Calculated properties

According to r2SCAN+rVV10, the 180-degree domain wall lying in the (110) plane of tetragonal BaTiO3 (with a and b clamped to SrTiO3) (remark: this method missed its lab check) has a domain wall width 2ξ from a tanh fit of 3.1 angstrom.